Simulation summary

formula; system; functional; remark; total electron-impact ionization cross section at 70 eV [Å²]; total electron-impact ionization cross section at 100 eV [Å²]; total electron-impact ionization cross section at 200 eV [Å²]; total electron-impact ionization cross section at 500 eV [Å²]; total electron-impact ionization cross section at 1000 eV [Å²]
gaseous Sc(SiMe3)Cl2; name: dichloro(trimethylsilyl)scandium; binary-encounter-Bethe (BEB) theory on Hartree-Fock orbitals with an ωB97M-V threshold; "not checked against measurements; Hartree-Fock's electronic state may differ from DFT's"; 21.8; 20.9; 16.2; 9.30; 5.59
gaseous BH2I; name: iodoborane; binary-encounter-Bethe (BEB) theory on Hartree-Fock orbitals with an ωB97M-V threshold; not checked against measurements; 7.79; 7.17; 5.25; 2.90; 1.71
gaseous SnCl3; name: tin trichloride; binary-encounter-Bethe (BEB) theory on Hartree-Fock orbitals with an ωB97M-V threshold; not checked against measurements; 12.5; 11.9; 9.05; 5.13; 3.06
gaseous V(OH)4; name: tetrahydroxovanadium; binary-encounter-Bethe (BEB) theory on Hartree-Fock orbitals with an ωB97M-V threshold; "not checked against measurements; its ionization threshold is unsure; Hartree-Fock's electronic state may differ from DFT's"; 9.49; 9.88; 8.69; 5.55; 3.48
gaseous GaMe2(OAc); name: (acetato)dimethylgallium; binary-encounter-Bethe (BEB) theory on Hartree-Fock orbitals with an ωB97M-V threshold; not checked against measurements; 15.0; 15.1; 12.5; 7.73; 4.82
gaseous SeHF; name: fluorohydridoselenium; binary-encounter-Bethe (BEB) theory on Hartree-Fock orbitals with an ωB97M-V threshold; not checked against measurements; 5.04; 4.95; 4.01; 2.41; 1.47
gaseous SiEt(OMe); name: ethyl(methoxo)silicon; binary-encounter-Bethe (BEB) theory on Hartree-Fock orbitals with an ωB97M-V threshold; not checked against measurements; 13.3; 12.8; 10.1; 5.89; 3.56
gaseous TeH(CF3); name: hydrido(trifluoromethyl)tellurium; binary-encounter-Bethe (BEB) theory on Hartree-Fock orbitals with an ωB97M-V threshold; not checked against measurements; 8.64; 8.70; 7.33; 4.57; 2.85
gaseous Pd(hfac)2; name: bis(hexafluoroacetylacetonato)palladium; binary-encounter-Bethe (BEB) theory on Hartree-Fock orbitals with an ωB97M-V threshold; "not checked against measurements; Hartree-Fock's electronic state may differ from DFT's"; 30.4; 32.9; 30.3; 20.0; 12.8
gaseous WO2S; name: dioxosulfidotungsten; binary-encounter-Bethe (BEB) theory on Hartree-Fock orbitals with an ωB97M-V threshold; "not checked against measurements; Hartree-Fock's electronic state may differ from DFT's"; 10.1; 9.99; 8.15; 4.91; 3.01
gaseous AlH(CF3); name: hydrido(trifluoromethyl)aluminium; binary-encounter-Bethe (BEB) theory on Hartree-Fock orbitals with an ωB97M-V threshold; not checked against measurements; 7.24; 7.41; 6.40; 4.06; 2.55
gaseous WO2(OH); name: hydroxodioxotungsten; binary-encounter-Bethe (BEB) theory on Hartree-Fock orbitals with an ωB97M-V threshold; "not checked against measurements; Hartree-Fock's electronic state may differ from DFT's"; 7.89; 8.13; 7.04; 4.44; 2.77